Ni(CO)<sub>4</sub>* → Ni(CO)<sub>3</sub>* + CO* on the (110) face of NiAl, Al/Ni-terminated, with 2.1 C<sub>2</sub>H<sub>5</sub> nm⁻² preadsorbed, 0.94 nm² cell by optB88-vdW//rev-vdW-DF2 (remark: the same calculation in rev-vdW-DF2 missed its lab check on clean surfaces' barriers; the clean surface was searched harder than the layer; no saddle was found on the path; the clean surface's value is doubtful) -> energy of the proposed path's top less that on the clean surface, both relative to the gas 0.20 eV